{"compound": "amorphous hydrogenated silicon carbonitride (a-SiCN:H) containing 39 at.% hydrogen (Si₃₆N₂₂C₂₈H₅₄ model)", "system": "reaction Si-CH3 + H2S → Si-SH + CH4 of one molecule with one Si-CH3 bond, for cleavage of one typical 1.87 Å bond between the attacked Si center with 1 H and 3 C ligands and a leaving C connected to 3 H and 1 Si at 105, 113 and 114 degrees to that bond", "method": "PBE0-D3(BJ) on r2SCAN+rVV10 geometries", "remark": "the glass is a bond-switching model", "calculated E_g(Γ) before the molecule arrives [eV]": 5.46, "calculated zone-center band gap of the supercell with the intact molecule next to the reaction site [eV]": 5.47, "calculated E_g (supercell, Γ, product state) [eV]": 5.47}
{"compound": "amorphous Al2SiO5", "system": "reaction Si-O + HF → Si-F + H-O of one molecule with one Si-O bond, at one 1.58 Å bond picked for a low transition state, with the attacked Si bonded to 4 O, and the leaving O to 1 Si and 1 Al at an angle of 142° to the bond", "method": "PBE0-D3(BJ) on r2SCAN+rVV10 geometries", "remark": "a learned potential made the glass; the attacked bond doesn't fully break", "calculated E_g (supercell, Γ, product state) [eV]": 6.48}
{"compound": "BSG dielectric containing four boron atoms per 15 silicon atoms (represented by Si₃₀B₈O₇₂)", "system": "reaction B-O + HF → B-F + H-O of one molecule with one B-O bond, one typical scissile bond of 1.36 Å, first coordination shell of the attacked B: 3 O, of the leaving O: 1 B and 1 Si subtending 143°", "method": "PBE0-D3(BJ) on r2SCAN+rVV10 geometries", "remark": "the glass is a bond-switching model", "calculated E_g(Γ) before the molecule arrives [eV]": 8.25, "calculated zone-center band gap of the supercell with the intact molecule next to the reaction site [eV]": 8.28, "calculated Γ-point band gap of the cell at the transition state [eV]": 8.20, "calculated E_g (supercell, Γ, product state) [eV]": 8.18}
{"compound": "H-containing amorphous SiBCN (8 at.% H, simulated as Si₂₈B₂₄N₅₄C₈H₁₀)", "system": "reaction Si-C + HBr → Si-Br + H-C of one molecule with one Si-C bond, attack on Si bonded to 3 N and 1 C, cleaving one 1.93 Å bond to C that carries 2 B and 2 Si, at 95°, 112° and 129° to that bond, site chosen for low TS energy", "method": "PBE0-D3(BJ) on r2SCAN+rVV10 geometries", "remark": "the glass is a bond-switching model; this glass's gap and easiest reactions may be those of defects", "calculated E_g(Γ) before the molecule arrives [eV]": 4.30, "calculated zone-center band gap of the supercell with the intact molecule next to the reaction site [eV]": 4.29, "calculated Γ-point band gap of the cell at the transition state [eV]": 4.17, "calculated E_g (supercell, Γ, product state) [eV]": 4.31}
{"compound": "amorphous Hf₂Si₂O₅N₂ network", "system": "reaction Hf-N + HF → Hf-F + H-N of one molecule with one Hf-N bond, one representative reaction site, 2 Å bond, target Hf linked to 5 O and 1 N, leaving-group N linked to 2 Si and 1 Hf at 100° and 139° to that bond", "method": "PBE0-D3(BJ) on r2SCAN+rVV10 geometries", "remark": "a learned potential made the glass", "calculated E_g(Γ) before the molecule arrives [eV]": 5.32}
{"compound": "amorphous Si₃₆O₇₅H₆ cell representing SiO₂ with one OH per six silicon atoms", "system": "reaction Si-OH + H2 → Si-H + H2O of one molecule with one Si-OH bond, local geometry of one 1.62 Å bond selected for an energetically low transition state: target Si linked to 4 O, outgoing O to 1 H and 1 Si at 114° relative to the reacting bond", "method": "PBE0-D3(BJ) on r2SCAN+rVV10 geometries", "remark": "the glass is a bond-switching model", "calculated E_g(Γ) before the molecule arrives [eV]": 8.18, "calculated zone-center band gap of the supercell with the intact molecule next to the reaction site [eV]": 8.26, "calculated E_g (supercell, Γ, product state) [eV]": 8.21}
{"compound": "amorphous Si₂N₂O network", "system": "reaction Si-O + H2 → Si-H + H-O of one molecule with one Si-O bond, scission of one 1.63 Å bond chosen for its low-lying transition state, with 3 O and 1 N around the attacked silicon and 2 Si subtending 120° at the leaving oxygen", "method": "PBE0-D3(BJ) on r2SCAN+rVV10 geometries", "remark": "a learned potential made the glass; the attacked bond doesn't fully break", "calculated Γ-point band gap of the cell at the transition state [eV]": 6.01, "calculated E_g (supercell, Γ, product state) [eV]": 6.02}
{"compound": "a-SiC:H with 42 at.% H (modeled as Si₄₀C₄₄H₆₀)", "system": "reaction Si-Si + H2 → Si-H + H-Si of one molecule with one Si-Si bond, one 2.4 Å bond screened for low saddle-point energy, nearest neighbours 3 C plus 1 Si for the attacked Si and 3 C plus 1 Si for the leaving Si, whose remaining bonds lie 96°, 101° and 118° from this one", "method": "PBE0-D3(BJ) on r2SCAN+rVV10 geometries", "remark": "the glass is a bond-switching model; the highest of 2 saddles", "calculated Γ-point band gap of the cell at the transition state [eV]": 4.24}
{"compound": "amorphous Si3N4", "system": "reaction Si-N + NH3 → Si-NH2 + H-N of one molecule with one Si-N bond, at one 1.74 Å bond picked as typical, with the attacked Si bonded to 4 N, and the leaving N to 3 Si at angles of 109° and 130° to the bond", "method": "PBE0-D3(BJ) on r2SCAN+rVV10 geometries", "remark": "a learned potential made the glass", "calculated E_g(Γ) before the molecule arrives [eV]": 4.89, "calculated zone-center band gap of the supercell with the intact molecule next to the reaction site [eV]": 4.83}
{"compound": "amorphous AlN network", "system": "reaction Al-N + HBr → Al-Br + H-N of one molecule with one Al-N bond, scission of a representative 1.87 Å bond, with 4 N around the attacked aluminum and 3 Al around the leaving nitrogen, whose other bonds lie 110° and 114° from it", "method": "PBE0-D3(BJ) on r2SCAN+rVV10 geometries", "remark": "a learned potential made the glass", "calculated E_g(Γ) before the molecule arrives [eV]": 4.45}
{"compound": "amorphous HfAl₂O₅ network", "system": "reaction Al-O + HF → Al-F + H-O of one molecule with one Al-O bond, breaking one 1.8 Å bond, chosen for its low saddle-point energy, between an attacked Al with 4 O ligands and a leaving O linking 3 Al at 120° and 131° to the bond", "method": "PBE0-D3(BJ) on r2SCAN+rVV10 geometries", "remark": "a learned potential made the glass; the molecule falls apart with no barrier", "calculated E_g (supercell, Γ, product state) [eV]": 6.68}
{"compound": "amorphous SnO₂ network", "system": "reaction Sn-O + HF → Sn-F + H-O of one molecule with one Sn-O bond, scission of a representative 2.02 Å bond, with 6 O around the attacked tin and 3 Sn around the leaving oxygen, whose other bonds lie 123° and 139° from it", "method": "PBE0-D3(BJ) on r2SCAN+rVV10 geometries", "remark": "a learned potential made the glass; the molecule splits at another bond first; the attacked bond doesn't fully break", "calculated E_g (supercell, Γ, product state) [eV]": 3.17}